Calculated properties

| Compound | Case | Method | Remark | Eb = E_slab + E_atom − E_slab+atom [eV] |
|---|---|---|---|---|
| Sb monomer on monolayer MoS₂ | unreacted with the surface | HSE06+D3(BJ)//r2SCAN+rVV10 | the same calculation in r2SCAN+rVV10 missed its lab check | 0.49 |
| adsorbed Ta monomer on the clean (001) surface of beta-Mo₂N | unreacted with the surface | DFT-PBEsol | the same calculation in r2SCAN+rVV10 missed its lab check | 7.07 |
| single aluminum adatom on the clean tantalum-terminated (0001) surface of θ-TaN | unreacted with the surface | DFT-PBEsol | the same calculation in r2SCAN+rVV10 missed its lab check | 4.08 |
| Pt/TiN(111) (single adatom, 1 ML NH adsorbed at next-layer N sites) | unreacted with the surface | DFT-PBEsol | the same calculation in r2SCAN+rVV10 missed its lab check; rests on an intact structure that is metastable against reacting with the surface; the program warned about an electronic state; an idealized termination | 2.65 |
| a single Au adatom on Ti(0001) | unreacted with the surface | DFT-PBEsol | the same calculation in r2SCAN+rVV10 missed its lab check; the program warned about an electronic state; the slab's magnetism may be an artefact | 4.69 |
| single W atom adsorbed on clean MgO(100) | unreacted with the surface | HSE06+D3(BJ)//r2SCAN+rVV10 | the same calculation in r2SCAN+rVV10 missed its lab check | 1.70 |
| single Rh adatom on α-cristobalite SiO2(101) with 4.9 Si-H per nm² | surface reaction allowed | r2SCAN+rVV10 | this method missed its lab check; it reacts with the surface, and a lower structure may well be missing | 2.63 |
| isolated Co adatom on H-passivated Si(110) with one H per top-layer Si atom | surface reaction allowed | HSE06+D3(BJ)//r2SCAN+rVV10 | the same calculation in r2SCAN+rVV10 missed its lab check; it reacts with the surface, and a lower structure may well be missing | 1.86 |
| a single Al adatom on bare NiSi(010), in the setting Pnma, whose b is the shortest axis | including any reaction with the surface | r2SCAN+rVV10 | this method missed its lab check; may include a change of the surface itself; it reacts with the surface, and a lower structure may well be missing; the thin slab distorts; the surface is metastable, as it has a lower form | 4.51 |
| single Rh atom adsorbed on clean TaC(100) | unreacted with the surface | DFT-PBEsol | the same calculation in r2SCAN+rVV10 missed its lab check | 5.60 |
| single Pt atom adsorbed on clean GaAs(110) | surface reaction allowed | DFT-PBEsol | the same calculation in r2SCAN+rVV10 missed its lab check; it reacts with the surface, and a lower structure may well be missing; the program warned about an electronic state | 5.63 |
| Ru monomer on monolayer MoSe₂ | unreacted with the surface | rev-vdW-DF2 | the same calculation in r2SCAN+rVV10 missed its lab check | 2.80 |